DFT results

| Formula | Case | Functional | Result |
|---|---|---|---|
| NH2/NH-terminated β-Si3N4(0001) (6.0 NH2/nm², 6.0 NH/nm²) | etch step (*N)2(*NH)TiF + H2O(g) → (*N)2TiF(OH)···*NH2 (H2O adding across the Ti-N back bond (to *NH); Ti in place of the reacting Si atom), 1.50 nm² cell | r2SCAN+rVV10 | Δμ_⊥ per cell (initial surface → adsorbed products, outward positive) -0.02 e Å |
| H-covered Si(111) with one adatom bound to each topmost Si | etch step (*Si)3Si(NH2) + H2O(g) → (*Si)2Si(NH2)(OH) + *SiH (H2O breaking the Si-Si back bond), 1.15 nm² cell | r2SCAN+rVV10 | outward dipole moment of the cell at the TS relative to the unreacted surface 0.20 e Å; net charge on the reacting O atom at the transition state from Hirshfeld population analysis -0.14 e; net charge on the reacting H atom at the transition state from Hirshfeld population analysis 0.06 e; Δμ_⊥ per cell (initial surface → adsorbed products, outward positive) 0.08 e Å |